Calculated properties

## Cl-covered diamond(100) at 19.8 Cl atoms/nm², starting from the clean (2×1) symmetric-dimer surface, 1.01 nm² cell
r2SCAN+rVV10 results
remark: a rebuilt layer, which a real surface needn't reach; from a provisional projection; r2SCAN+rVV10's magnetism here may be an artefact
pre-modification mean ICOHP of intact back bonds to C for lifted surface C coordinated by 1 added Cl: -11.50 eV
ICOHP averaged over the remaining back bonds to C after the modification step, for a lifted surface C bonded to 1 of the added Cl atoms: -13.70 eV